{"compound": "Si: silicon with 3 H added, structure 74cd87", "method": "r²SCAN", "ΔE vs. initial structure [eV]": -0.35}
{"compound": "Al3AsTe3", "space_group": "Cm, no. 8", "method": "HSE06+D3", "enthalpy of formation [eV/atom]": -0.5}
{"compound": "Cu2Al2SeS3", "space_group": "Pm", "method": "r2SCAN+rVV10", "enthalpy of formation [eV/atom]": -0.9}
{"compound": "Cs2GeI4", "space_group": "Fmm2, no. 42", "method": "HSE06", "calculated smallest direct gap [eV]": 1.44}
{"compound": "WSe2: monolayer WSe2 with 2 O added and 1 Se removed, structure 94c1af", "method": "Our DFT code (PBEsol)", "ΔE vs. initial structure [eV]": -0.08}
{"compound": "crystalline GaIn[Ir(CN)6]2", "method": "Our DFT code (PBE-D3)", "bulk modulus K [GPa]": 38.1, "H2O binding strength [kJ mol⁻¹]": 31.8, "D_i [Å]": 3.86}
{"compound": "Ta7Mo2In", "space_group": "Cmcm", "system": "(010) surface", "method": "r2SCAN+rVV10", "γ_surf [J/m²]": 0.7}
{"compound": "ThHfAs", "space_group": "I4/mmm, no. 139", "method": "r²SCAN", "enthalpy of formation [eV/atom]": -0.9}
{"compound": "Lu2MgTe4", "space_group": "Fd-3m, no. 227", "method": "r2SCAN+rVV10", "mean atomic volume [Å3/atom]": 33}
{"compound": "MgIr3", "space_group": "Imm2, no. 44", "method": "r²SCAN", "ρ_calc [g/cm^3]": 17.34, "energy above the lowest-energy combination of other phases [meV/atom]": -24, "energy of cohesion [eV/atom]": 6.05, "D(E_F) [per eV per atom]": 0.43}
{"compound": "SiC: 4H-SiC with 1 C, 2 N and 1 P added, and 3 Si removed, structure 1312c9", "method": "Our DFT code (PBEsol)", "ΔE vs. initial structure [eV]": -12.68}
{"compound": "Mg2Ir5B2As", "space_group": "P4/mbm, no. 127", "method": "r²SCAN", "ρ_calc [g/cm^3]": 14.05, "energy above the lowest-energy combination of other phases [meV/atom]": 22, "energy of cohesion [eV/atom]": 5.89, "D(E_F) [per eV per atom]": 0.27}
{"compound": "MgTiIr2Sb2", "space_group": "P-4m2, no. 115", "method": "r²SCAN", "ρ_calc [g/cm^3]": 9.77, "energy above the lowest-energy combination of other phases [meV/atom]": 32, "energy of cohesion [eV/atom]": 4.97, "D(E_F) [per eV per atom]": 0.45}
{"compound": "CsAsO3", "space_group": "R-3, no. 148", "method": "vdW-DF3-opt2", "total magnetic moment per atom [Bohr magnetons per atom]": 0.0}
{"compound": "K3AlF6", "space_group": "Fm-3m", "method": "r²SCAN", "enthalpy of formation [eV/atom]": -3.4, "measured": "K3AlF6 (I41/a): formation enthalpy = -795 kcal/mol (298 K)"}
{"compound": "Si(SO4)2", "space_group": "P-3, no. 147", "method": "r2SCAN+D4", "energy of exfoliation [meV/Å^2]": 11.1, "exfoliation energy excluding the vdW contribution [meV/Å^2]": 0.50}
{"compound": "Se in Al18Ga28B2N48 at −1% strain", "method": "HSE (32% exact exchange)", "ΔE_mix (unstrained binary reference) [meV per cation]": 93}
{"compound": "BaSn (010)", "space_group": "Cmcm, no. 63", "method": "PBE", "γ_surf [J/m²]": 0.2}
{"compound": "Lu5Pd4", "space_group": "I4/mmm, no. 139", "method": "r²SCAN", "mean atomic volume [Å3/atom]": 21}
{"compound": "Re47Sn", "space_group": "P-62m, no. 189", "method": "PBEsol", "total magnetic moment per atom [Bohr magnetons per atom]": 0.0}
{"compound": "SnS:Na (N_Na = 10^18.25 cm⁻³, T_growth = 300 °C, anion share = 1)", "method": "VASP (PBEsol with hybrid band edges)", "remark": "in holes, at the solubility limit", "base-10 logarithm of the doping limit per cm³": 19.70}
{"compound": "CaW2Al4", "space_group": "I4/mmm, no. 139", "method": "r²SCAN", "enthalpy of formation [eV/atom]": -0.2}
{"compound": "K2TiTeO6", "space_group": "R3", "method": "r²SCAN", "ρ_calc [g/cm^3]": 3.94, "energy above the lowest-energy combination of other phases [meV/atom]": -13, "energy of cohesion [eV/atom]": 4.69}
{"compound": "silver (100) surface with two NiO layers and a NiO top layer at −0.2% strain", "method": "VASP (PBE+U)", "workfunction [eV]": 3.53, "E_ord [meV]": 60.8, "separation work [J/m²]": 0.462}
{"compound": "La4Ru3Al5", "space_group": "Amm2, no. 38", "method": "r²SCAN", "enthalpy of formation [eV/atom]": -0.5}
{"compound": "ThCu2P2", "space_group": "P-3m1, no. 164", "method": "r2SCAN+rVV10", "total magnetic moment per atom [Bohr magnetons per atom]": 0.0}
{"compound": "MoSeBr", "space_group": "F-43m", "method": "r2SCAN+rVV10", "mean atomic volume [Å3/atom]": 22}
{"compound": "AsPSe3", "space_group": "P2_1/c, no. 14", "method": "r2SCAN+rVV10", "enthalpy of formation [eV/atom]": -0.1}
{"compound": "IrPbSn", "space_group": "F-43m, no. 216", "method": "r²SCAN", "ρ_calc [g/cm^3]": 12.50, "energy of cohesion [eV/atom]": 4.47, "D(E_F) [per eV per atom]": 0.419}
{"compound": "Mg3Pd2Hg", "space_group": "P4/mmm, no. 123", "method": "r²SCAN", "total magnetic moment per atom [Bohr magnetons per atom]": 0.0}
{"compound": "delafossite LaCuO2", "method": "PBEsol", "total magnetic moment per atom [Bohr magnetons per atom]": 0.0}
{"compound": "+1%-strained Al28Ga20N48 containing Sn as an impurity", "method": "HSE (32% exact exchange) with Kumagai-Oba charge correction", "depth of the (+1/−1) charge-state transition level [eV]": 0.304, "effective correlation energy U [eV]": -0.215}